Calculated properties

Task: estimate the r2SCAN result for Mn2GaB2 (space group Cmmm).
Answer: net magnetic moment μ 0.0 μ_B/atom

Q: What does r2SCAN give for CrTl$_3$Na$_3$O$_8$ (space group R-3m, no. 166)?
A: The net magnetic moment μ is 0.0 μ_B/atom.

Task: estimate the r2SCAN+U result for K3FeTe2O9 (space group P-3m1).
Answer: net magnetic moment μ 0.0 μ_B/atom

Task: estimate the r2SCAN+rVV10 result for BaEuI2F2 (space group P4mm).
Answer: net magnetic moment μ 1.2 μ_B/atom

Q: What does r2SCAN give for Ni$_{14}$TiSc (space group P4/mmm, no. 123)?
A: The net magnetic moment μ is 0.4 μ_B/atom.

Q: What does r2SCAN give for CeThNi2Ge2 (space group P-3m1)?
A: The net magnetic moment μ is 0.0 μ_B/atom.

Q: What does r2SCAN give for Zn$_5$Mn (space group Cm, no. 8)?
A: The net magnetic moment μ is 0.0 μ_B/atom.

Q: What does r2SCAN give for Ni4Al (space group Imma)?
A: The net magnetic moment μ is 0.3 μ_B/atom.

Task: estimate the r2SCAN+rVV10 result for CrInTe$_2$ (space group R3m, no. 160).
Answer: net magnetic moment μ 0.0 μ_B/atom

Task: estimate the r2SCAN+rVV10 result for PuInTl$_2$Br$_8$ (space group P2/m, no. 10).
Answer: net magnetic moment μ 0.4 μ_B/atom

Task: estimate the r2SCAN+U result for MnBi$_3$O$_7$ (space group Pm, no. 6).
Answer: net magnetic moment μ 0.0 μ_B/atom

Q: What does r2SCAN+U+rVV10 give for InMn$_2$TlCl$_6$ (space group C2/c, no. 15)?
A: The net magnetic moment μ is 0.0 μ_B/atom.

Task: estimate the r2SCAN result for IrFeSe$_4$ (space group P2$_1$/c, no. 14).
Answer: net magnetic moment μ 0.0 μ_B/atom

Task: estimate the r2SCAN+rVV10 result for Cr$_2$BaSe$_4$ (space group Pmmn, no. 59).
Answer: net magnetic moment μ 0.0 μ_B/atom

Task: estimate the r2SCAN result for In$_3$Sc$_5$Y (space group P6$_3$/mcm, no. 193).
Answer: net magnetic moment μ 0.3 μ_B/atom

Task: estimate the r2SCAN result for CrAmOS2 (space group C2/m).
Answer: net magnetic moment μ 1.8 μ_B/atom